First-principles data

When an O atom (neighbours In at 2.18 Å (which has 5 O), In at 2.26 Å (6 O), In at 2.27 Å (5 O), In at 2.31 Å (6 O)) in a-In-Ga-O (cation ratio In:Ga = 3:1) (defect-free, quenched sample 2, 1 eV broadening, energy scale calibrated to ZnO's measured peak) is calculated with r2SCAN with a full core hole (remark: such values missed their lab check; a learned potential made the glass), the onset of the O K-edge absorption (where the cross-section reaches 0.25 Mb) is 531.12 eV, the centroid of the O K-edge absorption (over 528 to 548 eV) is 538.15 eV, the peak energy of the O K-edge absorption (1st of 4 peaks) is 532.8 eV, the peak energy of the O K-edge absorption (2nd of 4 peaks) is 536.8 eV, the peak energy of the O K-edge absorption (3rd of 4 peaks) is 544.3 eV and the peak energy of the O K-edge absorption (4th of 4 peaks) is 547.1 eV. We ran r2SCAN with half a core hole on an O atom (neighbours Ga at 1.82 Å (which has 4 O), Ga at 1.98 Å (5 O), Ga at 2.00 Å (5 O)) in amorphous-phase Ga2O3 (defect-free, quenched sample 4, 1 eV broadening, energy scale calibrated to ZnO's measured peak) (remark: such values missed their lab check; a learned potential made the glass) and found that its onset of the O K-edge absorption (where the cross-section reaches 0.25 Mb) is 532.25 eV, its centroid of the O K-edge absorption (over 528 to 548 eV) is 539.44 eV, its peak energy of the O K-edge absorption (1st of 3 peaks) is 534.1 eV, its peak energy of the O K-edge absorption (2nd of 3 peaks) is 536.9 eV and its peak energy of the O K-edge absorption (3rd of 3 peaks) is 540.9 eV. We ran LAK with a full core hole on r2SCAN geometries on an O atom (neighbours In at 2.13 Å (which has 5 O), In at 2.15 Å (6 O), In at 2.19 Å (5 O), Zn at 2.24 Å (4 O)) in amorphous In-Ga-Zn oxide (In:Ga:Zn = 10:1:1) (defect-free, quenched sample 2, 1 eV broadening, energy scale calibrated to ZnO's measured peak) (remark: such values missed their lab check; a learned potential made the glass) and found that its onset of the O K-edge absorption (where the cross-section reaches 0.25 Mb) is 531.57 eV, its centroid of the O K-edge absorption (over 528 to 548 eV) is 538.20 eV, its peak energy of the O K-edge absorption (1st of 3 peaks) is 533.8 eV, its peak energy of the O K-edge absorption (2nd of 3 peaks) is 537.4 eV and its peak energy of the O K-edge absorption (3rd of 3 peaks) is 543.3 eV. When an O atom (of a hydroxyl; neighbours Zn at 1.97 Å (which has 4 O), In at 2.12 Å (6 O); H at 0.971 Å; 0.97 Å from the defect) at interstitial H (charge +1; as a hydroxyl; nearest metals Zn at 2.4 Å, In at 2.7 Å, Zn at 2.9 Å, Ga at 3.0 Å and Zn at 3.0 Å) in amorphous phase of InGaZnO4 (3 K/ps quench) (1 eV broadening, energy scale calibrated to ZnO's measured peak) is calculated with r2SCAN with half a core hole (remark: such values missed their lab check; a learned potential made the glass; includes a lasting rearrangement of the glass), the onset of the O K-edge absorption (where the cross-section reaches 0.25 Mb) is 533.43 eV, the centroid of the O K-edge absorption (over 528 to 548 eV) is 540.05 eV, the peak energy of the O K-edge absorption (1st of 3 peaks) is 538.9 eV, the peak energy of the O K-edge absorption (2nd of 3 peaks) is 544.0 eV and the peak energy of the O K-edge absorption (3rd of 3 peaks) is 546.7 eV.